DFT results

PBEsol run on CuGaS2 in P3m1, (11-20) surface, 3.7 Å film finished: ionization potential = 5.53 eV
PBEsol run on Cd4SSeTe2 in Pm, #6, chlorine replacing sulfur (Cl_S), 1 out of 4 finished: theoretical gap between filled and empty levels = 0.000 eV
PBE run on NbWSi4 in Cmmm, (010) surface, 4.0 Å film finished: surface energy = 2.16 J/m2
PBEsol run on SnSi5GeC5 in Cm, #8 finished: density = 4.277 g/cm³, mean distance to the nearest neighbour = 1.947 Å, lattice constant a = 11.00 Å, lattice constant b = 3.233 Å, lattice constant c = 9.467 Å, β of the conventional cell = 115.4 °